α-SrSiO3 [C2/c]
functional: DFT-HSE06
theoretical band gap: 6.42 eV

CaLaON [Pbcm]
functional: DFT-r2SCAN
theoretical band gap: 1.26 eV

Rh2MgSc [Fm-3m, No. 225]
functional: DFT-r2SCAN
theoretical band gap: 0.00 eV

Rb3CeY3Se8 [R-3m]
functional: DFT-HSE06
theoretical band gap: 1.99 eV